Simulation summary

- amorphous Ga-Zn oxide (Ga:Zn = 1:1), O atom (neighbours Ga at 1.93 Å (which has 4 O), Ga at 1.94 Å (4 O), Ga at 1.97 Å (4 O), Zn at 2.20 Å (4 O); 1.89 Å from the defect) at an O vacancy (charge +2; the missing O was bonded to 2 Ga and 1 Zn; nearest metals Ga at 1.7 Å, Ga at 2.0 Å, Zn at 2.3 Å, Ga at 2.6 Å and Ga at 2.7 Å): LAK on r2SCAN geometries (remark: such values missed their lab check; a learned potential made the glass; the sign means little, as η is near 1) C_Q(¹⁷O) -2.69 MHz, EFG asymmetry parameter η 0.81
- amorphous GaZnO_x (Ga/Zn = 2/1), O atom (bonded to 3 Ga; 2.25 Å from the defect) at interstitial H (charge -1; as a hydroxyl; nearest metals Ga at 2.4 Å, Zn at 2.5 Å, Zn at 2.7 Å, Ga at 3.2 Å and Ga at 3.2 Å): HSE06 on r2SCAN geometries (remark: such values missed their lab check; a learned potential made the glass; metals trap two of the electrons) C_Q(¹⁷O) 6.01 MHz
- amorphous oxide with a metal composition of In:Ga:Zn = 1:1:2, O atom (bonded to 1 In, 1 Ga and 2 Zn; 3.35 Å from the defect) at an O vacancy (charge +2; the missing O was bonded to 1 Ga and 3 Zn; nearest metals Zn at 2.2 Å, Zn at 2.3 Å, Zn at 2.3 Å, Ga at 2.7 Å and Zn at 3.2 Å): LAK on r2SCAN geometries (remark: such values missed their lab check; a learned potential made the glass) C_Q(¹⁷O) 2.56 MHz
- amorphous In-Ga oxide (In:Ga = 1:1), O atom (bonded to 2 In and 1 Ga; 2.30 Å from the defect) at an O vacancy holding one H (charge -1; as H on metal; the missing O was bonded to 1 In and 3 Ga; nearest metals In at 1.5 Å, Ga at 1.7 Å, Ga at 2.1 Å, Ga at 2.7 Å and Ga at 3.0 Å): r²SCAN (remark: such values missed their lab check; a learned potential made the glass; metals trap two of the electrons, and in HSE06 such forms are almost never as stable as charge +1; includes a lasting rearrangement of the glass) C_Q(¹⁷O) 4.13 MHz, EFG asymmetry parameter η 0.53
- amorphous oxide with a metal composition of In:Ga:Zn = 10:1:1, O atom (bonded to 2 In and 1 Ga; 2.99 Å from the defect) at interstitial H (charge -1; as a hydroxyl; nearest metals In at 2.4 Å, In at 2.5 Å, In at 2.7 Å, In at 2.9 Å and Ga at 3.2 Å): LAK on r2SCAN geometries (remark: such values missed their lab check; a learned potential made the glass; it may ionize in a larger cell; metals trap two of the electrons, and in HSE06 such forms are almost never as stable as charge +1; includes a lasting rearrangement of the glass) C_Q(¹⁷O) 4.59 MHz
- amorphous InGaO_x (In/Ga = 3/1), O atom (bonded to 3 In; 2.85 Å from the defect) at interstitial H (charge -1; as a hydroxyl; nearest metals In at 2.5 Å, In at 2.6 Å, In at 2.8 Å, In at 3.0 Å and In at 3.3 Å): LAK on r2SCAN geometries (remark: such values missed their lab check; a learned potential made the glass; it may ionize in a larger cell; metals trap two of the electrons, and in HSE06 such forms are almost never as stable as charge +1) C_Q(¹⁷O) 4.09 MHz
- amorphous In-Ga oxide (In:Ga = 2:1), O atom (bonded to 2 In and 2 Ga at 2.03 to 2.25 Å), defect-free, quenched sample 4: HSE06 on r2SCAN geometries (remark: such values missed their lab check; a learned potential made the glass; the sign means little, as η is near 1) C_Q(¹⁷O) -1.11 MHz
- amorphous InZnO_x (In/Zn = 1/2), O atom (bonded to 1 In and 3 Zn; 3.52 Å from the defect) at an O vacancy (charge +2; the missing O was bonded to 5 Zn; nearest metals Zn at 2.0 Å, Zn at 2.1 Å, Zn at 2.1 Å, Zn at 2.5 Å and Zn at 2.5 Å): HSE06 on r2SCAN geometries (remark: such values missed their lab check; a learned potential made the glass; includes a lasting rearrangement of the glass) C_Q(¹⁷O) 2.51 MHz
- amorphous InZnO_x (In/Zn = 2/1), O atom (bonded to 3 In and 1 Zn; 3.71 Å from the defect) at an O vacancy (charge 0; the missing O was bonded to 3 In and 1 Zn; nearest metals In at 1.7 Å, In at 2.2 Å, Zn at 2.3 Å, In at 2.7 Å and Zn at 3.4 Å): HSE06 on r2SCAN geometries (remark: such values missed their lab check; a learned potential made the glass; it may ionize in a larger cell) C_Q(¹⁷O) -2.21 MHz
- amorphous In-Ga-Zn oxide (In:Ga:Zn = 1:2:1), O atom (neighbours Ga at 1.82 Å (which has 4 O), In at 2.11 Å (5 O), In at 2.18 Å (5 O); 3.09 Å from the defect) at an O vacancy (charge 0; the missing O was bonded to 2 In and 1 Ga; nearest metals Zn at 1.5 Å, Ga at 1.8 Å, In at 2.2 Å, In at 2.4 Å and In at 3.7 Å): HSE06 on r2SCAN geometries (remark: such values missed their lab check; a learned potential made the glass) C_Q(¹⁷O) 6.64 MHz, EFG asymmetry parameter η 0.30
- amorphous oxide with a metal composition of In:Ga:Zn = 2:1:3, O atom (bonded to 2 Ga and 2 Zn; 2.73 Å from the defect) at interstitial H (charge +1; as a hydroxyl; nearest metals Ga at 2.2 Å, Zn at 2.4 Å, Zn at 2.6 Å, Ga at 2.9 Å and In at 2.9 Å): LAK on r2SCAN geometries (remark: such values missed their lab check; a learned potential made the glass) C_Q(¹⁷O) -2.95 MHz
- amorphous oxide with a metal composition of In:Ga:Zn = 2:3:1, O atom (bonded to 2 Ga and 1 Zn; 2.82 Å from the defect) at an O vacancy (charge 0; the missing O was bonded to 1 In and 2 Ga; nearest metals Ga at 1.6 Å, In at 1.7 Å, Ga at 2.8 Å, Ga at 3.2 Å and Ga at 3.6 Å): LAK on r2SCAN geometries (remark: such values missed their lab check; a learned potential made the glass; includes a lasting rearrangement of the glass) C_Q(¹⁷O) 4.41 MHz
- amorphous In-Ga oxide (In:Ga = 1:2), O atom (bonded to 2 In and 2 Ga; 3.10 Å from the defect) at interstitial H (charge -1; as a hydroxyl; nearest metals Ga at 2.4 Å, Ga at 2.4 Å, Ga at 2.5 Å, In at 2.6 Å and Ga at 3.1 Å): r²SCAN (remark: such values missed their lab check; a learned potential made the glass; metals trap two of the electrons, and in HSE06 such forms are almost never as stable as charge +1; includes a lasting rearrangement of the glass; the sign means little, as η is near 1) C_Q(¹⁷O) -3.35 MHz, EFG asymmetry parameter η 0.99
- amorphous-phase In2O3, O atom (bonded to 3 In; 2.69 Å from the defect) at interstitial H (charge -1; as H on metal; nearest metals In at 1.9 Å, In at 2.0 Å, In at 2.9 Å, In at 3.3 Å and In at 3.4 Å): LAK on r2SCAN geometries (remark: such values missed their lab check; a learned potential made the glass; the structure isn't a minimum in HSE06; usually not the lowest form at this charge) C_Q(¹⁷O) 4.95 MHz
- amorphous In-Ga oxide (In:Ga = 1:5), O atom (bonded to 3 Ga; 2.96 Å from the defect) at interstitial H (charge -1; as a hydroxyl; nearest metals Ga at 2.6 Å, In at 2.7 Å, Ga at 2.8 Å, Ga at 3.1 Å and Ga at 3.2 Å): LAK on r2SCAN geometries (remark: such values missed their lab check; a learned potential made the glass; metals trap two of the electrons, and in HSE06 such forms are almost never as stable as charge +1; includes a lasting rearrangement of the glass) C_Q(¹⁷O) 5.98 MHz
- amorphous oxide with a metal composition of In:Ga:Zn = 3:2:1, O atom (bonded to 4 In at 2.10 to 2.32 Å), quenched, defect-free, sample ID 6: r²SCAN (remark: such values missed their lab check; a learned potential made the glass) C_Q(¹⁷O) 1.38 MHz, EFG asymmetry parameter η 0.60
- amorphous Ga-Zn oxide (Ga:Zn = 5:1), O atom (bonded to 2 Ga and 1 Zn; 3.76 Å from the defect) at an O vacancy holding one H (charge +1; as H on metal; the missing O was bonded to 2 Ga and 1 Zn; nearest metals Ga at 1.6 Å, Zn at 2.3 Å, Ga at 2.8 Å, Ga at 2.8 Å and Ga at 3.2 Å): r²SCAN (remark: such values missed their lab check; a learned potential made the glass) C_Q(¹⁷O) 4.70 MHz, EFG asymmetry parameter η 0.21
- amorphous In-Zn oxide (In:Zn = 1:5), O atom (bonded to 1 In and 3 Zn; 3.43 Å from the defect) at an O vacancy holding one H (charge +1; as H on metal; the missing O was bonded to 2 In and 1 Zn; nearest metals Zn at 2.0 Å, In at 2.1 Å, In at 2.5 Å, Zn at 2.8 Å and Zn at 3.2 Å): HSE06 on r2SCAN geometries (remark: such values missed their lab check; a learned potential made the glass) C_Q(¹⁷O) -3.00 MHz
- a-InGaZnO4 model prepared by cooling at 3 K/ps, O atom (of a hydroxyl; neighbours Ga at 1.95 Å (which has 5 O), In at 2.12 Å (6 O); H at 0.982 Å; 0.98 Å from the defect) at interstitial H (charge +1; as a hydroxyl; nearest metals Ga at 2.3 Å, Ga at 2.6 Å, In at 2.8 Å, Zn at 2.9 Å and In at 3.0 Å): LAK on r2SCAN geometries (remark: such values missed their lab check; a learned potential made the glass; includes a lasting rearrangement of the glass; the sign means little, as η is near 1) C_Q(¹⁷O) -5.70 MHz, EFG asymmetry parameter η 0.91
- amorphous InZnO_x (In/Zn = 5/1), O atom (bonded to 3 In and 1 Zn at 2.02 to 2.20 Å), quenched, defect-free, sample ID 4: r²SCAN (remark: such values missed their lab check; a learned potential made the glass) C_Q(¹⁷O) 2.45 MHz, EFG asymmetry parameter η 0.83
- amorphous oxide with a metal composition of In:Ga:Zn = 1:4:1, O atom (of a hydroxyl; neighbours Ga at 2.03 Å (which has 5 O), In at 2.22 Å (6 O), In at 2.23 Å (5 O); H at 0.963 Å; 0.96 Å from the defect) at interstitial H (charge +1; as a hydroxyl; nearest metals Zn at 2.4 Å, Ga at 2.5 Å, Ga at 2.5 Å, In at 2.7 Å and In at 2.8 Å): HSE06 on r2SCAN geometries (remark: such values missed their lab check; a learned potential made the glass) C_Q(¹⁷O) -5.88 MHz, EFG asymmetry parameter η 0.22
- amorphous oxide with a metal composition of In:Ga:Zn = 1:3:6, O atom (bonded to 2 Ga and 1 Zn; 2.90 Å from the defect) at an O vacancy holding two H (charge +2; as one H on metal and a hydroxyl; the missing O was bonded to 2 Ga and 1 Zn; nearest metals Ga at 1.8 Å, Ga at 1.9 Å, Zn at 2.6 Å, Zn at 3.2 Å and Ga at 3.4 Å): r²SCAN (remark: such values missed their lab check; a learned potential made the glass) C_Q(¹⁷O) 4.95 MHz, EFG asymmetry parameter η 0.62
- amorphous In-Ga-Zn oxide (In:Ga:Zn = 5:1:6), O atom (bonded to 4 Zn; 2.78 Å from the defect) at an O vacancy holding two H (charge 0; as two H on metals; the missing O was bonded to 1 In and 2 Zn; nearest metals Zn at 1.9 Å, In at 2.1 Å, Zn at 2.1 Å, Zn at 2.8 Å and Zn at 3.0 Å): LAK on r2SCAN geometries (remark: such values missed their lab check; a learned potential made the glass; includes a lasting rearrangement of the glass) C_Q(¹⁷O) -1.99 MHz
- amorphous-phase Ga2O3, O atom (bonded to 4 Ga; to 3 Ga without the defect; 2.36 Å from the defect) at interstitial H (charge -1; as H on metal; nearest metals Ga at 1.7 Å, Ga at 1.8 Å, Ga at 2.6 Å, Ga at 2.9 Å and Ga at 3.2 Å): HSE06 on r2SCAN geometries (remark: such values missed their lab check; a learned potential made the glass; usually not the lowest form at this charge) C_Q(¹⁷O) 5.43 MHz